r2SCAN+D4 run on BiSbSTeSe (Cm, No. 8), (100)-plane biaxial strain: +1% finished: E_strain = 1.342 meV per atom, mean in-plane stress (negative in compression) = 0.702 GPa
DFT (PBEsol) run on Cs2GeCl5I (I4mm, No. 107), (110)-plane biaxial strain: +0.75% finished: E_strain = 0.190 meV per atom, mean in-plane stress (negative in compression) = 0.124 GPa